surface reaction Al(CH3)2F_ads → Al(CH3)F_ads + CH3_ads over W(110) / harmonic transition-state theory on optB88-vdW//rev-vdW-DF2 (remark: the same calculation in rev-vdW-DF2 missed its lab check on barriers; no saddle, as the path falls straight to the products) / log10 of the reverse rate constant in s⁻¹ at 300 °C, per site at unit coverages 8.2 / log10 of the reactive sticking probability at 300 °C 0.0
reaction MoH2Cp2* + O* → MoH2(cyclo[CCHCHCHCH])(Cp)* + OH* on Mo(110) / harmonic transition-state theory on optB88-vdW//rev-vdW-DF2 (remark: the same calculation in rev-vdW-DF2 missed its lab check on barriers) / log10 of the reverse rate constant in s⁻¹ at 300 °C, per site at unit coverages 1.6